otherwise H-passivated (110) surface of Si, band of the rock of SiH2 bonded to Cl and Ge (one mode per cell) at the reacting site before the step SiH2Cl* → SiH* + HCl(g) (at two bonded surface atoms (Ge-SiH2Cl and Ge-H)), 1.3 nm² cell | PBEsol | vibrational frequency in the harmonic approximation: 452 1/cm